First-principles data

HfSi4CGe4 (R3m) was studied in LAK, where its electronic density of states near the Fermi level (within about 0.2 eV) equals 0.406 states/eV per atom. Within HSE06@PBE, a two-dimensional crystal of Hf₃Se₅S (+2.4% biaxial strain in its plane) is found to have an ionisation energy of 6.3 eV. Within MACE-MPA-0 (machine-learned potential), PbSrTiSnO₆ (P4/mmm, #123) is found to have an average volume per atom of 13 Å3/atom. Within PET-OMat-S (machine-learned potential), ScInN₂ (P3m1, #156) is found to have an average volume per atom of 15 Å3/atom. In₄NAsSb₂ (R3m, #160) was studied in DFT-r2SCAN, where its electronic density of states near the Fermi level (within about 0.2 eV) equals 0.177 states/eV per atom. HfZrTi₂O₈ (I4̄, #82) (-2.4% biaxial strain in the (001) plane) was studied in DFT-PBE, where its calculated minimum direct band gap equals 3.462 eV. Within DFT-r2SCAN, TaNO (C2/m) (+1.6% biaxial strain in the (001) plane) is found to have a first-shell O bond distance (max.) of 2.004 Å and a perpendicular strain ε⊥ along the (001) normal of -0.875 %. Ge3Si (Cm) (+3% biaxial strain in the (001) plane) was studied in DFT-PBEsol, where its first-shell Ge bond distance (max.) equals 2.524 Å and its perpendicular strain ε⊥ along the (001) normal equals -1.845 %. BiTaPI (P3m1, #156) was studied in PBE+D3(BJ), where its average volume per atom equals 24 Å3/atom. Within DFT-PBEsol, ReFe₂Si (Fm3̄m, #225) (on the lattice of MnFe2Si) is found to have an electronic density of states near the Fermi level (within about 0.2 eV) of 0.727 states/eV per atom, an average band velocity magnitude at EF of 2.988 10⁵ m/s, a spin polarization around the Fermi energy of 61.88 %, a highest spin magnetic moment among all atomic sites of 1.120 Bohr magnetons, a Drude ħω_p (rms average over x, y and z) of 4.718 eV and a ρ0λ averaged over transport directions of 8.851 10⁻¹⁶ Ω m². Within GFN1-xTB (tight binding), Ga₂Al₂PAs₃ (Amm2, #38) is found to have an average volume per atom of 22 Å3/atom. Ni2GeO4 (Fd-3m) (spins ferromagnetic) was studied in DFT-PBEsol, where its highest spin magnetic moment among all atomic sites equals 1.538 Bohr magnetons. Measurements on Ni2GeO4 (cubic, Fd-3m) find an ordered moment of 2.2 μB (for Ni, 4.2 K). BaSrPb₂O₆ (Imm2, #44) was studied in DFT-r2SCAN, where its average volume per atom equals 15 Å3/atom. Within PBE+D3(BJ), WMoS₃Se (P3m1, #156) (-1% biaxial strain in the (0001) plane) is found to have an a-axis length of 3.149 Å, a lattice parameter c of 12.33 Å, a crystallographic density Dx of 7.135 g cm⁻³, a mean nearest-neighbour distance of 2.419 Å, a shortest S–neighbor distance in the first coordination shell of 2.391 Å and a first-shell S bond distance (max.) of 2.407 Å. Within DFT-PBEsol, LaIr3Ge2 (P6/mmm) (+3% uniaxial strain along [1-100], other dimensions held) is found to have an electronic density of states near the Fermi level (within about 0.2 eV) of 0.328 states/eV per atom, a total energy per atom referenced to zero strain of 15.11 meV per atom and a longitudinal stress in uniaxial tension (+) or compression (−) of 8.896 GPa. Within r2SCAN+rVV10, InPO₄ (P3₁21, #152) (+4.5% shear strain between [1-100] and [11-20]) (remark: doubtful) is found to have a harmonic average of the effective mass of holes over crystal directions of 3.088 m_0. CrTiCN (Cm, #8) (+3.6% biaxial strain in the (001) plane) was studied in DFT-PBEsol (remark: doubtful), where its total energy per atom referenced to zero strain equals 40.69 meV per atom. Within DFT-PBEsol, Ga₄SnSiO₁₀ (Amm2, #38) is found to have an electron band mass of 0.29 m_0. Ru₂SnSi (P6̄m2, #187) (on the lattice of Fe2SnSi) was studied in DFT-PBEsol, where its mean nearest-neighbour distance equals 2.479 Å and its average distance from the Ru site to its 10 nearest neighbors equals 2.507 Å. 4H-GeC (P63mc) was studied in SCAN, where its harmonic average of the effective mass of holes over crystal directions equals 0.426 m_0. FePtB₂ (I4̄m2, #119) was studied in DFT-PBEsol, where its average volume per atom equals 9 Å3/atom. Within SevenNet-l3i5 (machine-learned potential), Cu₂Al₂HfSnO₈ (Imm2, #44) is found to have a ΔEf of -2.0 eV/atom. Within DFT-PBE, TlGaSeTe (Fmmm) (-2% uniaxial strain along [100]) is found to have an a-axis length of 6.606 Å, a b-axis length of 11.88 Å, a lattice parameter c of 12.15 Å, a crystallographic density Dx of 6.694 g cm⁻³, a mean nearest-neighbour distance of 2.729 Å and a shortest Tl–neighbor distance in the first coordination shell of 3.303 Å. Ge₇Si (Cmm2, #35) (-1% biaxial strain in the (001) plane) was studied in GFN1-xTB (tight binding), where its total energy per atom referenced to zero strain equals 1.978 meV per atom and its ⟨σ∥⟩ (tension positive) equals -1.367 GPa. IrNi3Si8 (Cmmm) was studied in MACE-MPA-0 (machine-learned potential), where its lowest Γ-point phonon frequency excluding acoustic modes (imaginary reported as negative) equals 56.29 cm-1. NbW₃S₈ (Pmm2, #25) (-1.2% uniaxial strain along [001]) was studied in r2SCAN+rVV10, where its calculated E_gap equals 0.0 eV. Cu₂ZnSnO₄ (P3̄m1, #164) (-2.4% biaxial strain in the (0001) plane) was studied in PBE+U (remark: doubtful: the smearing may have much effect on the result), where its net spin moment equals 0.0 μ_B/atom. zinc-blende AlSb (-0.5% uniaxial strain along [111]) was studied in PBE+D3(BJ) (remark: doubtful: the k-points may have missed a band edge, or a crossing of bands), where its electron band mass equals 0.34 m_0. Experimentally, unstrained AlSb (zincblende, F-43m) has an electron mass of 0.39 m_e (X minimum). TaW2MoS8 (P-6m2) (+0.5% biaxial strain in the (0001) plane) was studied in GFN1-xTB (tight binding), where its electronic density of states near the Fermi level (within about 0.4 eV) equals 0.242 states/eV per atom, its total energy per atom referenced to zero strain equals 0.593 meV per atom and its ⟨σ∥⟩ (tension positive) equals 1.053 GPa. Within DFT-PBE, ZrMnCu₂ (P4mm, #99) is found to have a net spin moment of 0.8 μ_B/atom. Within DFT-PBE, LaCrGa (P2₁/c, #14) is found to have a net spin moment of 0.0 μ_B/atom. Within DFT-PBE, Ti₃WSi₄ (Pmmm, #47) is found to have an average volume per atom of 15 Å3/atom.